Calculated properties

compound & space group & system & theory & remark & result & measured \\
\hline
Co2Ni2GeSi3 & Pm & - & PBEsol & - & crystallographic density D_x 6.831 g/cm3; average nearest-neighbor distance ⟨d_NN⟩ 2.269 Å; cell length a 5.212 Å; b-axis length 3.173 Å; c-axis lattice parameter 5.764 Å; lattice angle β of the conventional cell 90.07 deg & - \\
ordered WS0.25Se1.75 & Pm & I_Se center (site 2 of 7), 1 in 14 & optB88-vdW & - & calculated largest E_g near the Fermi energy 0.730 eV; calculated highest occupied to lowest unoccupied eigenvalue gap 0.000 eV & - \\
IrCo3 & P-6m2 & - & PBE & - & V/N 12.1 Å^3/atom & - \\
(110) zinc blende cadmium telluride surface & - & 4.6 Å film & HSE06@PBE & - & calculated E_gap 2.68 eV & bulk CdTe (zincblende, F-43m): band gap 1.56 eV (300 K) \\
ordered Sn0.25Si0.75O2 & Immm & Al_Si center (6-fold site), 1 in 12 & PBEsol & doubtful: it includes the strain energy of another functional's geometry & substitutional energy 0.72 eV & - \\
(11-20) RhCo surface & P-6m2 & 6.5 Å film & PBEsol & - & magnetic moment per atom 1.37 μB/atom & - \\
(110) TiMoN surface & I41md & 4.4 Å film & PBEsol & - & density of electronic states g(E) within roughly 0.2 eV on either side of the Fermi level 1.016 states/eV per atom & - \\
(11-20) TiCrC2 surface & R-3m & 4.4 Å film & PBEsol & - & density of electronic states g(E) within roughly 0.2 eV on either side of the Fermi level 0.598 states/eV per atom & - \\
(11-20) ordered Si0.5Sn0.5 surface & P3m1 & 6.4 Å film, hydrogen-capped & HSE06@PBE & - & calculated E_gap 2.04 eV & - \\
(11-20) LaY surface & P-6m2 & 10.7 Å film & LDA & - & density of electronic states g(E) within roughly 0.2 eV on either side of the Fermi level 1.609 states/eV per atom & - \\
(11-20) ordered HgS0.5Te0.5 surface & R3m & 8.7 Å film & PBE+D3 & - & ionization potential 5.06 eV & - \\
LaLuO2Cl2 & Imma & - & SevenNet-l3i5 (machine-learned potential) & - & V/N 18.5 Å^3/atom & - \\
TiVC2 & P4/mmm & - & PBEsol & - & cell length a 2.973 Å; c-axis lattice parameter 4.195 Å; crystallographic density D_x 5.500 g/cm3; average nearest-neighbor distance ⟨d_NN⟩ 2.097 Å; minimum nearest-neighbour distance 2.097 Å & - \\
RhCo2 & P-3m1 & - & PBE & without LO-TO splitting & maximum zone-center phonon frequency (no LO-TO splitting) 273 1/cm & - \\
Rb2KNaS6 & Cm & - & revTPSS & - & CBM effective mass 0.60 m_e & - \\
Hf2Ti2CN & Cmmm & - & PBE & - & enthalpy of formation -0.98 eV atom⁻¹ & - \\
zirconium carbosulfide MAX phase & P63/mmc & B_C center, 1 in 8 & PBEsol & - & density of electronic states g(E) within roughly 0.4 eV on either side of the Fermi level 0.212 states/eV per atom & - \\
(110) HfFeSe surface & F-43m & 8.1 Å film & PBEsol & doubtful & average nearest-neighbor distance ⟨d_NN⟩ 2.397 Å; film thickness t from the outermost nuclear positions 6.143 Å; minimum nearest-neighbour distance 2.353 Å & - \\
(010) TiTaAl4 surface & Amm2 & 5.8 Å film & PBE & - & vacuum work function 4.30 eV & - \\
CsSbO3 & Pm-3m & - & LDA & - & K_0 141 GPa & - \\
In2Ga3AlN6 & P3m1 & Zn_In center (site 2 of 2), 1 in 8 & PBEsol & - & substitutional energy 0.55 eV & - \\
Cs2KRbS6 & Cm & (010) surface, 11.4 Å film & vdW-DF-cx & - & ionization potential 4.14 eV & - \\
Ge5Si9 & C2 & V_Ge^{×} center (site 2 of 3), 28-atom cell, Si-rich & PBE & - & formation energy 3.53 eV & - \\
α-quartz silica & - & - & GW (G0W0 from PBE) & - & calculated E_gap 8.83 eV & band gap 9.0 eV (quartz, approximate) \\
Ti4PdPtNi2Si4 & Pm & - & MACE-MPA-0 (machine-learned potential) & - & V/N 14.1 Å^3/atom & - \\
Sn5Si7 & P1 & - & PBEsol & - & cell length a 4.124 Å; b-axis length 7.256 Å; c-axis lattice parameter 10.99 Å & - \\
hexagonal-diamond Ge & P63/mmc & (11-20) surface, 6.1 Å film, hydrogen-capped & PBEsol & doubtful: it includes the strain energy of another functional's geometry & surface energy referenced to the bulk and molecular H2 0.313 J/m2 & - \\
(001) NaLuO2 surface & I41/amd & 7.5 Å film & PBE & - & ionization potential 4.37 eV & - \\
Hf2ZrCN2 & P3m1 & N_i^{×} center, 24-atom cell, from the pure elements & LDA & doubtful: it includes the strain energy of another functional's geometry & formation energy 1.79 eV & - \\
(11-20) CoAl3 surface & R-3m & 7.0 Å film & PBEsol & - & vacuum work function 4.22 eV & - \\
awaruite (Ni3Fe) & - & (111) face, 8.2 Å film & PBEsol & - & magnetic moment per atom 1.22 μB/atom & - \\
Ni3Zn2Ga & P4/mmm & - & PBE & - & K_0 148 GPa & - \\